Computed values

Calculations on an additional O atom in a-Cu50Zr50 (single cell, most stable site, Zr neighbors at 2.26, 2.26, 2.30, 2.34, 2.37, 2.40 Å, ZPE not included) with r2SCAN meta-GGA (remark: not checked against measurements; a site's energy may be too low, if the glass itself settled; a most stable site has a host atom moved to another place, and a lower one may have been missed; a learned potential made the glass) yield an absorption energy per atom at the most stable site relative to triplet-state O2 gas of -5.83 eV.

With HSE06 ΔSCF on r2SCAN geometries, we obtain for a Ga atom (neighbours O at 1.80, 1.84 and 1.91 Å; H at 1.60 Å; nearest metal Zn at 2.72 Å; 1.6 Å from the defect) at an O vacancy holding two H (charge 0; as two H on metals; the missing O was bonded to 2 Ga and 1 Zn; nearest metals Ga at 1.8 Å, Ga at 1.9 Å, Zn at 2.5 Å, Ga at 2.6 Å and Zn at 3.2 Å) in amorphous In-Ga-Zn-O (In:Ga:Zn = 1:3:6) (remark: not checked against measurements; a learned potential made the glass) a Ga 2p XPS binding energy shift vs. the mean over Ga atoms in the defect-free film of 0.48 eV.

With r2SCAN+rVV10//rev-vdW-DF2, we obtain for a SiCl3 adsorbate on Si-terminated Mo3Si(110) bearing 8.9 O atoms nm⁻² (lateral cell area: 1.35 nm²) (remark: the same calculation in rev-vdW-DF2 missed its lab check on clean surfaces; the layer has a lower arrangement that the search missed) a formation energy E_f with respect to gaseous HCl, SiH4 and H2 of -2.99 eV.

Calculations on an individual Ir atom on the (110) surface of Al with DFT (PBEsol) (remark: the same calculation in r2SCAN+rVV10 missed its lab check on metal adatoms; the adatom is metastable, as it's lower once it enters or rearranges the surface) yield a ΔE_ads from the free atom (negative = exothermic) of -9.272 eV.

With r2SCAN meta-GGA, we obtain for a metal with a share of the trapped electrons at an O vacancy holding one H (charge -1; with two electrons trapped on metals) in gallium zinc oxide (amorphous, 2 Ga per 1 Zn) (remark: such values missed their lab check; a learned potential made the glass; some sites may ionize in a larger cell; some sites include a lasting rearrangement of the glass) an absolute ⁶⁷Zn C_Q (mean of 11 sites where that metal is Zn) of 24.8 MHz, a smallest absolute ⁶⁷Zn quadrupole coupling constant C_Q among 11 sites occupied by Zn of 12.4 MHz, an unsigned ⁶⁷Zn QCC (C_Q), max. over 11 Zn sites of 44.6 MHz, a ⁶⁷Zn NQCC (C_Q) magnitude scatter (1σ, N = 11 Zn sites) of 10.5 MHz, a mean absolute ⁷¹Ga quadrupolar coupling constant C_Q over 40 sites where that atom is Ga of 24.7 MHz and a ⁷¹Ga nuclear quadrupole coupling constant C_Q (smallest absolute value, 40 sites with Ga in that position) of 11.5 MHz.

With r2SCAN+rVV10, we obtain for a top Si atom (originally bonded to 3 N and 1 F) carrying 1 CH3COO (the surface has 1 F fewer) on β-Si3N4(0001) with F and NH coverages of 6.0 and 6.0 nm⁻², respectively (A = 1.50 nm² per surface cell) a Bader atomic charge of Si of 3.25 e, a Σq_Bader over the ligands of -0.85 e, an outward relaxation of the Si atom of 0.01 angstrom, a shortest Si–surface bond length of 1.69 angstrom and a CN of Si to the surface (remaining bonds, excluding ligands) of 3.

Calculations on B impurity at the fcc-Cu Σ13(320)[001] STGB (ground-state interstitial site, Γ = 1/0.69 atoms/nm²) with r2SCAN meta-GGA (remark: this method missed its lab check) yield an E_seg relative to an interstitial site in bulk Cu (negative if bound) of -1.58 eV.

Calculations on the reaction Si3H8* → SiH3SiH2SiH2* + H* on Ru/Si-terminated CsCl-type RuSi(110) precovered with 3.1 PF3 per nm² (0.97 nm² cell) with harmonic transition-state theory on RPBE//rev-vdW-DF2 (remark: an adsorbate has partly split; it may split as it lands) yield a decadic logarithm of the forward rate coefficient in s⁻¹ at 200 °C of 9.2, a decadic logarithm of the forward rate coefficient in s⁻¹ at 300 °C of 9.7 and a decadic logarithm of the forward rate coefficient in s⁻¹ at 400 °C of 10.0.

Calculations on the adsorbed product of the step O-H* + Zr(NMe2)4 → O-Zr(NMe2)3* + HNMe2 on Ge(100)-(2×1) with one OH and one H coadsorbed on each dimer in a non-alternating arrangement along the row (surface concentration Γ = 0.78 nm⁻²) with r2SCAN on r2SCAN+rVV10 geometries (remark: the product may have lower forms) yield a ΔVL on adsorption with respect to the adsorbate-free substrate of -0.48 eV.

With PBEsol at r2SCAN's lattice, we obtain for interstitial H next to a N-for-P substitution (H_i–N_P) in gallium phosphide GaP (charge -1, C2v symmetry, local vibrational mode: the 2nd highest of 6) (remark: the cell may be too small) a harmonic wavenumber for a supercell of 64 lattice sites with single-k-point sampling of 1062 cm^-1.

Calculations on a Ge atom (bonded to 5 O at 1.78 to 1.88 Å; 1.9 Å from the defect's centre; 5.0 Å into the amorphous GeO2 from the interface) at an O dangling bond (backed by one Ge) (charge -1; 4.4 Å into the amorphous GeO2 from the interface) in a stack of GeO2 on Ge(001) (model 2) with PBEsol ΔSCF on HSE06 geometries (remark: atoms' shifts narrowly missed their lab check; one small model of the interface) yield a Ge 2p core-level shift relative to the same atom in the defect-free structure of -1.13 eV, an initial-state term of ΔEB(Ge 2p) relative to the same atom in the defect-free model of -1.07 eV and a core-hole screening contribution to the Ge 2p shift with respect to the same atom in the absence of the defect of -0.06 eV.

With r2SCAN+rVV10//rev-vdW-DF2, we obtain for fluorine-assisted abstraction Si2H6* + F* → SiH3SiH2* + HF* on Ir(211) precovered with 12.8 F per nm² (lateral cell area: 1.09 nm²) (remark: not checked against measurements; the layer rearranges into a higher form than its reference, and a lower one may exist; a pose with a barely broken bond is lower; an adsorbed state may be short-lived; it may split as it lands; an adsorbate has partly split) a reaction energy with each species adsorbed separately of -2.81 eV.

With r2SCAN meta-GGA, we obtain for P_N at an a-type edge threading dislocation in hexagonal gallium nitride GaN [P6_3mc] (Burgers vector 1/3⟨11-20⟩, line along [0001], glide plane (1-100), core structure: 8 ring, one defect per 10.4 Å of line) (remark: this method missed its lab check in Si; the clean core has a lower form, which was corrected for; the core shifts or is rebuilt, so it depends on the defects' spacing) a defect–dislocation interaction energy at defect charge q = 0, with attraction counted as positive of 3.14 eV and a defect–dislocation interaction energy at defect charge q = +1, with attraction counted as positive of 3.73 eV.

Calculations on an ordered monolayer of the sulfonic acid C4H10O3S (R-SO3H → RSO3* + H*, R = butyl, H* on a surface anion) on clean wz-ZnO(10-10) surface (coverage 2.39 molecules nm⁻², 2 per surface cell) with optB88-vdW on rev-vdW-DF2 geometries (remark: not checked against measurements) yield a per-molecule reaction energy ΔEr (from the uncoated surface and gaseous reactant, ΔEr < 0 favorable) of -3.27 eV.

Calculations on the product complex of the gas-phase abstraction Rh(MeCp)(chd) + F → Rh(cyclo[CH2CHCHCHCHCH])(MeCp) + HF (doublet; chd: 1,3-cyclohexadiene) with PBE0-D3(BJ)//ωB97X-D3(BJ) (remark: not checked against measurements) yield a relative enthalpy at 298 K (vs. separated reactants) of -244.7 kJ/mol.

With PBEsol on r2SCAN geometries, we obtain for Ir interstitial in a-Nb2O5 (cell average, taking the minimum-energy configuration from each cell) (remark: not checked against measurements; a learned potential made the glass; a charge between them is left out, as it didn't stay on the guest) a (+1/-1) level relative to the valence band maximum of 2.44 eV.

With ωB97M-V/SMD//B3LYP-D4, we obtain for the aqueous scission of the aluminum–nitrogen bond in AlF2(H2O)-NHAl(OH)2(H2O) (a molecular model for AlN) by HF in the presence of H3O⁺ (pathway with the new ligand coordinating to the metal first, 3 additional explicit waters, preformed etchant complex at 1 mol/L) (remark: this method missed its lab check; includes the metal's uptake of water; the metal may hold too few waters; forms with a further bridge, which can be much lower, were left out) a Gibbs free energy of the reactant complex relative to the separated reactants at 25 °C of -57.3 kJ/mol, a relative Gibbs energy of TS1 (Al-F bond forming and H transfer, 25 °C, separated reactants taken as zero) of -51.1 kJ/mol, a ΔG(separated reactants → intermediate) at 25 °C, with the bond still intact and a new ligand other than water on the metal of -86.0 kJ/mol, a free energy of the second transition state (Al–N bond breaking) relative to the isolated reactants at 25 °C of -37.1 kJ/mol and a G_rel of the product complex (25 °C, reference: infinitely separated reactants) of -142.8 kJ/mol.

Calculations on Si-terminated Mo5Si3(110) slab with adsorbed cyclo[CH2CH2CH2CH2CH] with rev-vdW-DF2 (remark: this method missed its lab check) yield an E_f (vs. CH4(g), H2(g)) of 3.30 eV.

Calculations on HfSi2 [Cmcm] (C49 structure, axes c < a < b, in shear on (100) along [001], other stresses relaxed) with r2SCAN meta-GGA (remark: past the first instability in r2SCAN) yield an elastic strain energy per atom at a shear strain of 14% of 116.1 meV atom⁻¹, an elastic strain energy per atom at a shear strain of 17.5% of 171.3 meV atom⁻¹, an elastic strain energy per atom at a shear strain of 21% of 230.0 meV atom⁻¹, an elastic strain energy per atom at a shear strain of 24.5% of 289.7 meV atom⁻¹ and an elastic strain energy per atom at a shear strain of 28% of 347.1 meV atom⁻¹.

With DD-PBE0 on HSE06 geometries, we obtain for a Sc-for-Zr substitution next to a C-for-O substitution (ScZr–CO) in monoclinic ZrO2 [P2_1/c] (charge +1, spin 1, on the O site with 3 Zr at a mean 2.09 Å, about C1 symmetry, nucleus: Zr with 6 O at 2.04 to 2.33 Å and 1 C at 2.46 Å, 2.46 Å from the atom with the most spin) (remark: the isotropic part is numerically unsure by about 3 MHz; the isotropic part lacks core polarization) an a_iso(⁹¹Zr) of -27.8 MHz.

With HSE06 hybrid DFT, we obtain for a P-for-O substitution (PO) in cubic Dy2O3 (μi = μi(pure element) for every species) (remark: an unsure finite-size correction; the guest's 4f shell is frozen; not checked against measurements) a formation energy at the VBM for charge state +7 of -8.12 eV.

With r2SCAN meta-GGA, we obtain for an O atom (bonded to 4 In at 2.09 to 2.22 Å) in indium zinc oxide (amorphous, 5 In per 1 Zn) (no defects, quench #3) (remark: such values missed their lab check; a learned potential made the glass) a nuclear quadrupole coupling constant C_Q of ¹⁷O of -2.79 MHz and an asymmetry parameter η of the electric field gradient tensor of 0.69.

With optB86b-vdW on r2SCAN geometries, we obtain for a Pd-for-N substitution (PdN) in tetragonal Ti2CN [I4_1/amd] (ordered phase of the alloy) (remark: not checked against measurements) a solution energy of Pd relative to bulk Pd and N2 of 6.47 eV.

With r2SCAN meta-GGA, we obtain for the 13 O atoms (those within 4 Å of the defect) at interstitial H (charge -1; as H on metal; nearest metals Zn at 1.7 Å, In at 1.9 Å, Zn at 2.8 Å, Zn at 3.0 Å and Zn at 3.4 Å) in indium zinc oxide (amorphous, 2 In per 1 Zn) (remark: not checked against measurements; a learned potential made the glass; usually not the lowest form at this charge; includes a lasting rearrangement of the glass; without the cell's charged background, about 0.2 eV higher per unit of positive charge) a mean initial-state ΔEB(O 1s) relative to the same atoms with no defect of -0.10 eV.

Calculations on interstitial Ag (Ag_i) in indium antimonide InSb (μi = μi(pure element) for every species) with HSE06 hybrid DFT (remark: an unsure finite-size correction; a lower state may be missing; not checked against measurements) yield a defect formation energy at mid-gap of 0.68 eV, a thermodynamically stable charge state at EF = E_VBM + Eg/2 of 1 e and a formation energy at the VBM for charge state +1 of 0.50 eV.

With LAK on r2SCAN geometries, we obtain for an H atom (neighbours Zn at 1.67 Å (which has 3 O), Zn at 1.70 Å (4 O); nearest O at 2.46 and 2.54 Å) at an O vacancy holding one H (charge -1; as H on metal; the missing O was bonded to 4 Zn; nearest metals Zn at 1.6 Å, Zn at 1.6 Å, Zn at 1.8 Å, Zn at 2.1 Å and Zn at 3.3 Å) in amorphous In-Zn oxide (In:Zn = 1:2) (remark: such values missed their lab check, which had only other elements; a learned potential made the glass; it may ionize in a larger cell; metals trap two of the electrons, and in HSE06 such forms are almost never as stable as charge +1; the sign means little, as η is near 1) a ²H quadrupole coupling C_Q (eQV_zz/h) of -0.043 MHz and an asymmetry parameter η of the electric field gradient tensor of 0.89.

Calculations on interstitial Ta (Ta_i) in α-Al2O3 (overall spin moment 1 μB when the defect charge is +4, 0 μB when it is +3) with HISS (remark: the same atoms are lower as another defect; an unsure charge correction; this method missed its lab check) yield a (+4/+3) level relative to the valence band maximum of 4.36 eV and a (+4/+3) level's depth below the conduction band minimum of 5.09 eV.

Calculations on the ligand-exchange equilibrium [Mn(H2O)6]³⁺ + HPO4²⁻ ⇄ [Mn(H2PO4)(OH)(H2O)4]⁺ + H2O in aqueous medium (ligand, in any protonation state: phosphate) with r2SCAN-D4/SMD//B3LYP-D4 with no outer waters (remark: the same calculation in ωB97M-V/SMD missed its lab check; the method's mean absolute error on like measurements is 10.1 log units) yield a lg K for complex formation at 25 °C of 36.2.

With r2SCAN meta-GGA, we obtain for vacancy-mediated migration of Cd in cubic AuAl2 intermetallic [Fm-3m] (substitutional on the Al site, paired with V_Al) (remark: this method missed its lab check) an Ea for diffusion at constant cv of 0.99 eV.

Calculations on a Cr-for-In substitution (CrIn) in rhombohedral zinc indium gallium oxide ZnInGaO4 [R3m] (ordered structure, neutral charge state, 3 unpaired electrons, defect concentration 1×10²⁰ cm⁻³) with HSE06 (partly with r2SCAN force constants) + T-matrix and Boltzmann transport (remark: the same calculation in r2SCAN missed its lab check; leaves out scattering by the defect's spin or reorientation; the real, disordered material conducts heat much less well) yield an average rate of phonon scattering by defects at 1 THz from bond-stiffness changes alone of 0.033 ns⁻¹ and an average rate of phonon scattering by defects at 1.5 THz from bond-stiffness changes alone of 0.17 ns⁻¹.

With PBEsol ΔSCF on r2SCAN+rVV10 geometries, we obtain for an N atom (bonded to 2 C and Zr, and to Hf of the surface; one of 2 alike) of intact adsorbed Zr(NMe2)4 on clean m-HfO2(-111) (surface concentration Γ = 0.76 nm⁻²) (remark: not checked against measurements) a N 1s core-level shift relative to N bonded to 2 C and Zr in gas-phase Zr(NMe2)4 of -0.03 eV.

Calculations on a Cl atom (in Cl2Sn; bonded to Sn; one of 2 alike) of the adsorbed product of the step O-H* + O-SnCl3* → (O)2SnCl2* + HCl (earlier: SnCl4 binds at O-H and loses Cl as HCl) on a-SiO2 functionalized with OH at 4.1 groups/nm² (surface concentration Γ = 0.69 nm⁻²) with r2SCAN on r2SCAN+rVV10 geometries (remark: one small patch, and a learned potential made the glass; the surface is metastable, as it has a lower form; the product may have lower forms) yield a ground-state q_Bader(Cl) of -0.49 e, a q_Bader(Cl) with the core hole (hole charge included) of 0.15 e and a gain in QTAIM electron population of the adsorbate due to the core hole (exaggerates the charge transfer) of 0.21.